Calculated properties

| compound | space group | theory | isotropic shear modulus μ (Hill approximation) [GPa] | polycrystalline Young's modulus (Hill) [GPa] | stiffness matrix element C11 [GPa] | stiffness matrix element C12 [GPa] | stiffness matrix element C13 [GPa] | stiffness matrix element C33 [GPa] |
|---|---|---|---|---|---|---|---|---|
| Mn₃VRh₄ | Im-3m, #229 | PET-OMat-S (machine-learned potential) | 48.35 | 130.7 | 173.6 | 133.1 | 133.8 | 173.0 |